Computed values

1. actinium iodide in No. 87: r²SCAN enthalpy of formation -1.82 eV/atom
2. NiFeF6 in P-1: r2SCAN+U enthalpy of formation -2.22 eV/atom
3. CrF2 in P21/c: r2SCAN+U+rVV10 enthalpy of formation -2.68 eV/atom [lab value: CrF2 (monoclinic, P21/c): formation enthalpy = -775.3 kJ/mol (298 K)]
4. YAgSn in No. 186: PBE enthalpy of formation -0.62 eV/atom
5. La<sub>2</sub>CdO<sub>2</sub>Se<sub>2</sub> in No. 137: r2SCAN+rVV10 enthalpy of formation -2.68 eV/atom
6. Ir<sub>3</sub>Se<sub>3</sub>BrCl<sub>2</sub> in No. 2: r2SCAN+rVV10 enthalpy of formation -0.45 eV/atom
7. HgMnZrF<sub>6</sub> in No. 216: r2SCAN+U enthalpy of formation -3.11 eV/atom
8. Yb<sub>2</sub>FeP<sub>2</sub> in No. 194: r²SCAN enthalpy of formation -1.10 eV/atom
9. Ba<sub>10</sub>LaVO<sub>13</sub> in No. 99: r2SCAN+U enthalpy of formation -2.92 eV/atom
10. Li<sub>2</sub>Mn<sub>2</sub>GaTe<sub>5</sub> in No. 12: r²SCAN enthalpy of formation -0.58 eV/atom
11. NaNbB<sub>4</sub> in No. 71: PBE enthalpy of formation -0.31 eV/atom
12. ZrCo<sub>3</sub>B<sub>2</sub> in No. 191, no spin: r²SCAN enthalpy of formation -0.47 eV/atom
13. PbTeBr6 in R-3: r2SCAN+rVV10 enthalpy of formation -0.60 eV/atom
14. Pb<sub>2</sub>Th<sub>3</sub>O<sub>8</sub> in No. 139: r²SCAN enthalpy of formation -3.27 eV/atom
15. VMn<sub>3</sub>B<sub>4</sub> in No. 6: r²SCAN enthalpy of formation -0.53 eV/atom
16. TaCoC in Pnma: r²SCAN enthalpy of formation -0.16 eV/atom